* VBiAl2O6 in R3: DFT-PBE volume 10.6 Å^3/atom
* orthorhombic In3GaAsSb3 in Pmm2: PET-MAD-S 1.6 (machine-learned potential) bulk elastic modulus 47 GPa
* Hf3SiO8 in P2/m: DFT-PBE volume 11.4 Å^3/atom
* trigonal Zn3SeTe2 in P3m1: DFT-PBE θD^el 230.7 K